First-principles data

Formula & Space group & Theory & Remark & Result \\
\hline
FeAl$_{2}$S$_{4}$ & No. 164 & Boltzmann equation in r2SCAN+rVV10 & without scattering by spins & maximum-to-minimum directional phonon thermal conductivity ratio at room temperature from vdW-corrected r²SCAN 5.28; 300 K lattice thermal conductivity (LTC) in the lowest-κ direction from r2SCAN Boltzmann transport calculations 2.09 W/mK; isotropic average of the lattice thermal conductivity tensor at room temperature (Boltzmann transport, r2SCAN meta-GGA) 8.06 W/mK \\
AgCuZnSnTe$_{4}$ & No. 82 & Boltzmann equation in r2SCAN+rVV10 & without scattering by electrons & maximum-to-minimum directional phonon thermal conductivity ratio at room temperature from vdW-corrected r²SCAN 1.21; smallest principal value of the lattice thermal conductivity tensor at room temperature from r²SCAN with van der Waals interactions 2.99 W/mK; isotropic average of the lattice thermal conductivity tensor at room temperature (Boltzmann transport, r2SCAN meta-GGA) 3.41 W/mK \\
AgIn$_{3}$As$_{2}$Te$_{2}$ & No. 115 & Boltzmann equation in r2SCAN+rVV10 & without scattering by electrons & maximum-to-minimum directional phonon thermal conductivity ratio at room temperature from vdW-corrected r²SCAN 2.01; smallest principal value of the lattice thermal conductivity tensor at room temperature from r²SCAN with van der Waals interactions 1.30 W/mK; isotropic average of the lattice thermal conductivity tensor at room temperature (Boltzmann transport, r2SCAN meta-GGA) 2.17 W/mK \\
Cd$_{2}$Sn$_{2}$Bi$_{3}$P & No. 5 & Boltzmann equation in r2SCAN+rVV10 & without scattering by electrons; metallic, and in good metals electrons carry most of the heat; the lattice part leaves out scattering by electrons, so may be too high & maximum-to-minimum directional phonon thermal conductivity ratio at room temperature from vdW-corrected r²SCAN 1.2; smallest principal value of the lattice thermal conductivity tensor at room temperature from r²SCAN with van der Waals interactions 0.83 W/mK; isotropic average of the lattice thermal conductivity tensor at room temperature (Boltzmann transport, r2SCAN meta-GGA) 0.94 W/mK \\